| compound | space group | functional | energy of formation [eV/atom] |
|---|---|---|---|
| Ni5CuIn2 | R-3m | r2SCAN+rVV10 | -0.03 |
| LaRuGe (lanthanum ruthenium germanide) | P4/nmm | r²SCAN | -0.75 |